formula; space group; case; method; result
Zn2SSe; P3m1; -; GGA-PBEsol; compression modulus 72 GPa
Cd2SSe; P-6m2; -; MACE-MPA-0 (machine-learned potential); E_form -0.45 eV/atom
RuZr3N4; I4/mmm; -; GGA-PBE; volume 11.7 Å^3/atom
antifluorite Li2Se; Fm-3m; +1.5% biaxial strain in the (001) plane; LDA+SOC; theoretical energy band gap 2.59 eV